DFT results

Q: What does LAK on r2SCAN geometries give for a Zn atom (bonded to 5 O; to 4 O without the defect; 3.86 Å from the defect) at an O vacancy (charge 0; the missing O was bonded to 2 In and 2 Zn; nearest metals Zn at 1.5 Å, Zn at 1.6 Å, In at 2.3 Å, In at 2.6 Å and Zn at 2.9 Å) in amorphous In-Zn-O with In:Zn = 1:2 (remark: such values missed their lab check; a learned potential made the glass)?
A: The C_Q(⁶⁷Zn) is -12.6 MHz.

Q: What does DD-r2SCAN give for a pair made of a C atom occupying a Si lattice site and a Hf atom occupying a Si lattice site in beta-Si3N4 (total magnetization (μB): 0 for q = -2, 1 for q = -3) (remark: it has rearranged away from the named sites; such values missed their lab check)?
A: The 0 K emission peak width (FWHM) for capture of a CBM electron by the -2 charge state is 0.60 eV and the PL band width W(0 K) for hole capture by the -3 state is 0.65 eV.

Task: estimate the r2SCAN+rVV10 result for In/Gd co-substituted wurtzite AlN with cation-site fractions of 8.33% In and 8.33% Gd (unstressed, disorder represented by a single Al40In4Gd4N48 quasirandom cell).
Answer: mean basal-plane Born effective charge of N (⊥ c) -2.64 e and mean Z*zz of N (z ∥ c) -2.77 e

Q: What does r2SCAN+rVV10 give for the band of the symmetric Ru-N stretch of NH2 bonded to two Ru (one mode per cell) at the reacting site before the step NH2* → NH* + H* (earlier: NH2 is adsorbed alone) on bare Ru(0001) (1.0 nm² cell) (remark: such values missed their lab check in r2SCAN+rVV10)?
A: The harmonic frequency ω is 510 1/cm and the harmonic band position after H → D exchange is 482 1/cm.

Q: What does DFT (r2SCAN) give for an O vacancy near the interface of SiO2 on the polar faces of Al0.25Ga0.75N (N-face (000-1) Al0.25Ga0.75N/a-SiO2 interface 2, site 1.4 Å into the SiO2, bonded to 2 Si) (remark: one site in one model; shallow levels aren't counted)?
A: The stable charge state at the VBM of Al0.25Ga0.75N is 2 e and the thermodynamically stable charge state at EF = E_CBM in Al0.25Ga0.75N is 0.00 e.

Q: What does harmonic transition-state theory on optB88-vdW//rev-vdW-DF2 give for the reaction Al(dmap)I2* → AlI2* + dmap* on Al/Cu-terminated θ-CuAl2(101) (dmap: 1-dimethylamino-2-propoxide) (remark: the same calculation in rev-vdW-DF2 missed its lab check on barriers; an earlier saddle may be higher)?
A: The log10 of the forward rate constant in s⁻¹ at 200 °C is 3.6, the log10 of the forward rate constant in s⁻¹ at 300 °C is 5.3, the log10 of the forward rate constant in s⁻¹ at 400 °C is 6.5, the log₁₀(k_−1/s⁻¹), reverse step, per site with θ = 1 for each reacting adsorbate, T = 300 °C is 5.7 and the log10 of the reactive sticking coefficient at 300 °C is -0.1.

Q: What does DFT (r2SCAN) give for a Ga atom (bonded to 5 O; 2.60 Å from the defect) at interstitial H (charge +1; as a hydroxyl; nearest metals Ga at 2.3 Å, Ga at 2.4 Å, Ga at 2.6 Å, Ga at 3.3 Å and Ga at 3.3 Å) in amorphous Ga-Zn oxide (Ga:Zn = 2:1) (remark: such values missed their lab check; a learned potential made the glass)?
A: The ⁷¹Ga quadrupolar coupling constant C_Q is 18.4 MHz and the ηQ is 0.88.

Task: estimate the ωB97M-V/C-PCM//B3LYP-D4 result for the aqueous cleavage of the Si-O bond of Si(OSi(OH)3)2F-OSi(OH)3 (a cluster model of SiO2) by OH⁻ (associative attack at 1 molar etchant, with 3 more water molecules included explicitly) (remark: this method missed its lab check; the change with temperature is unreliable; rough, as its top isn't a saddle).
Answer: log10(k_Eyring/s⁻¹) per bond at 80 °C with 1 mol/L etchant 4.3

Q: What does HSE06 on r2SCAN geometries give for an H on metal at an O vacancy holding one H (charge -1; with two electrons trapped on metals) in amorphous In-Ga-O with In:Ga = 1:1 (remark: such values missed their lab check, which had only other elements; a learned potential made the glass; some sites may ionize in a larger cell; some sites aren't minima in HSE06; some sites include a lasting rearrangement of the glass; most sites are probably less stable than at charge +1)?
A: The ²H NQCC magnitude abs(C_Q), averaged over the 7 sites where it is bonded to 2 In is 0.056 MHz and the mean magnitude of the nuclear quadrupole coupling constant C_Q of ²H over the 15 sites bonded to 1 In and 1 Ga is 0.075 MHz.

Task: estimate the HSE06-D3(BJ)//r2SCAN+rVV10 result for the etch step (*Ge)GeH2(OH) + HF(g) → *GeH + GeH2F(OH)(g) (HF breaking the last Ge-Ge back bond) on hydrogen-terminated germanium (111) with one Ge-H bond per top-layer atom (1.25 nm² slab model) (remark: r2SCAN+rVV10 missed its lab check on barriers).
Answer: activation energy Ea with respect to the adsorbed reactant state 2.15 eV, TS energy relative to isolated reactants 1.64 eV and reverse barrier from the adsorbed products 1.77 eV

Q: What does transition-state theory with Eckart tunneling on r2SCAN-D4//ωB97X-D3(BJ) give for the gas-phase reaction WO(OH)F3 + H2O → WO(OH)2F2 + HF (remark: the same calculation in ωB97M-V missed its lab check on rates)?
A: The decadic logarithm of the reaction rate constant in cm³ per molecule per second at 100 °C in the high-pressure limit is -14.5, the decadic logarithm of the reaction rate constant in cm³ per molecule per second at 200 °C in the high-pressure limit is -14.4, the decadic logarithm of the reaction rate constant in cm³ per molecule per second at 300 °C in the high-pressure limit is -14.4 and the decadic logarithm of the reaction rate constant in cm³ per molecule per second at 400 °C in the high-pressure limit is -14.4.

Q: What does optB88-vdW//rev-vdW-DF2 give for the surface reaction H2O* → OH* + H* over Mo(110) in the presence of 2.3 adsorbed acac groups per nm² (1.75 nm² cell, acac: acetylacetonate) (remark: the same calculation in rev-vdW-DF2 missed its lab check on clean surfaces' barriers; the layer has a lower arrangement that the search missed; the barrier may be too high, as the path starts above the reactants' lowest state; the clean surface's cell may differ in width)?
A: The difference in gas-referenced transition-state energy between the covered and clean surfaces (covered − clean) is 0.30 eV.